DFT results

r2SCAN+rVV10 run on 1L-BiTeCl/1L-phosphorene (remark: unreliable, as it has next to no gap) finished: interface dipole energy = -0.02 eV
r2SCAN+rVV10 run on tetragonal Pb2ZrTiO6(110) [perovskite (100)] on a cubic LiF(100) substrate finished: interface dipole potential = 0.32 eV
r2SCAN+rVV10 run on tetragonal CoPt(101) on a tetragonal NbBO4(110) substrate finished: interface dipole potential = -1.62 eV
r2SCAN+rVV10 run on orthorhombic NiSi(001) on a cubic Y3Al5O12(110) substrate finished: interface dipole potential = 1.40 eV
r2SCAN+rVV10 run on monoclinic NbTe2(20-1) on a cubic Si(111) substrate finished: interface dipole potential = 0.90 eV
r2SCAN+rVV10 run on cubic TiC(100) on a SiO2(001) (P43212) substrate finished: interface dipole potential = -1.72 eV
r2SCAN+rVV10 run on orthorhombic SiB3(010) on a cubic BaF2(110) substrate finished: interface dipole potential = 2.86 eV
r2SCAN+rVV10 run on 1L-GeI2/1L-BiTeBr finished: interface dipole energy = -0.036 eV
r2SCAN+rVV10 run on orthorhombic ZrSi2(010) on a tetragonal LaSF(001) substrate finished: interface dipole potential = -0.40 eV
r2SCAN+rVV10 run on cubic ThN(100) on a cubic MgSc2S4(110) substrate finished: interface dipole potential = -1.43 eV
r2SCAN+rVV10 run on orthorhombic Sn2S3(001) on an orthorhombic MgB4(100) substrate finished: interface dipole potential = 0.98 eV
r2SCAN+rVV10 run on hexagonal MoP(0001) on a trigonal SiO2(10-10) substrate finished: interface dipole potential = -0.23 eV
r2SCAN+rVV10 run on cubic SiGe(110) on a tetragonal CuAlSe2(110) substrate finished: interface dipole energy = 0.23 eV
r2SCAN+rVV10 run on tetragonal ZnGeAs2(101) on a tetragonal ZnGeP2(101) substrate, lattice match 2 finished: interface dipole energy = -0.38 eV
r2SCAN+rVV10 run on 1L-PtTeS/1L-PtTe2 (remark: unreliable, as it has next to no gap) finished: interface dipole energy = 0.865 eV
r2SCAN+rVV10 run on 1L-SbI3/1L-GeBi2Te4 finished: interface dipole energy = -0.011 eV
r2SCAN+rVV10 run on Pm-3m PbTiO3(100) on C2/m In2Si2O7(110) finished: interface dipole potential = -0.26 eV
r2SCAN+rVV10 run on P63/mmc LiNbO2(0001) on Pnma SrCaSn(001) finished: interface dipole potential = -1.56 eV
r2SCAN+rVV10 run on tetragonal Zr3GeO8(001) on a trigonal CaCd2P2(0001) substrate finished: interface dipole potential = -0.29 eV
r2SCAN+rVV10 run on monoclinic BiSe2(10-1) on a tetragonal Zn3P2(101) substrate finished: interface dipole potential = 1.11 eV
r2SCAN+rVV10 run on I-42d ZnSiAs2(110) on F-43m SiGe(110) finished: interface dipole energy = -0.18 eV
r2SCAN+rVV10 run on tetragonal BAsO4(100) on a hexagonal BeO(10-10) substrate finished: interface dipole potential = -1.01 eV
r2SCAN+rVV10 run on cubic BaO(100) on an orthorhombic Ba3GeO(010) substrate finished: interface dipole potential = -0.63 eV
r2SCAN+rVV10 run on tetragonal NbP(001) on a tetragonal In2S3(001) substrate finished: interface dipole potential = -0.32 eV
r2SCAN+rVV10 run on P63mc CdS(10-10) on P63mc InN(0001)A finished: interface dipole potential = -0.14 eV
r2SCAN+rVV10 run on cubic ScAl3(111) on a trigonal GaPO4(0001) substrate finished: interface dipole potential = 0.64 eV
r2SCAN+rVV10 run on TaN(11-20) (P-62m) on a cubic SnTe(100) substrate finished: interface dipole potential = 0.62 eV
r2SCAN+rVV10 run on tetragonal Ba4As2O(101) on a rhombohedral Sr3P2O8(0001) substrate finished: interface dipole potential = 1.15 eV
r2SCAN+rVV10 run on tetragonal NbAs(001) on a rhombohedral ZnSnO3(11-20) substrate finished: interface dipole potential = -0.64 eV
r2SCAN+rVV10 run on P21212 Pd7Se4(100) on I4/mcm Ba3SiO5(001) finished: interface dipole potential = 3.34 eV
r2SCAN+rVV10 run on cubic Sc4C3(100) on a tetragonal ZnP2(001) substrate finished: interface dipole potential = -0.91 eV
r2SCAN+rVV10 run on tetragonal BaTiO3(100) on a cubic SnF3(100) substrate finished: interface dipole potential = -1.32 eV